Simulation summary

Calculations on an O atom (bonded to 2 In and 1 Ga; to 2 In and 2 Ga without the defect; 3.94 Å from the defect) at an O vacancy with one H 4.3 Å away (charge -1; as H on metal; the missing O was bonded to 2 In and 1 Ga; the metals nearest to the vacant site are In at 1.8 Å, In at 2.0 Å, In at 2.2 Å, In at 2.3 Å and In at 3.8 Å) in amorphous In-Ga oxide (In:Ga = 2:1) with HSE06 on r²SCAN geometries (remark: such values missed their lab check; a learned potential made the glass; it may ionize in a larger cell; metals trap two of the electrons, and in HSE06 such forms are almost never as stable as charge +1) yield a C_Q(¹⁷O) of 2.87 MHz.

Calculations on Hf on Si's site next to interstitial F in alpha-quartz SiO2 (P3221) (net spin 1 μB at charge 0 and 0 μB at charge -1, in a metastable form at charge 0) with r²SCAN (remark: this method missed its lab check) yield a transition level ε(0/−1) measured from the VBM of 1.08 eV and a transition level ε(0/−1) measured down from the CBM of 5.53 eV.

With ωB97M-V/SMD//B3LYP-D4, we obtain for the intermediate formed during Al–N scission of the AlN model cluster Al(NH2)2(NH3)-NHAl(NH2)2(NH3) by aqueous HF (3 further explicit waters, etchant at 1 mol/L, a path on which the metal first binds the new group; at this point: with the bond whole and a new group other than water on the metal) a Wiberg bond index of the Al–N bond to the leaving group of 0.41, an IAO net charge q(Al) of the central atom of 1.39 e and a net atomic charge of the leaving N from IAO population analysis of -1.00 e.

With r²SCAN, we obtain for a hydrogen interstitial defect neighboring a tantalum dopant on a hafnium site in m-hafnia (net spin 0 μB at charge +2 and 1 μB at charge +1, in a metastable form at charge +1) (remark: one charge is never the lowest (negative U); the pair isn't bound at some charges; this method missed its lab check) a transition level ε(+2/+1) measured from the VBM of 3.67 eV and a transition level ε(+2/+1) measured down from the CBM of 0.91 eV.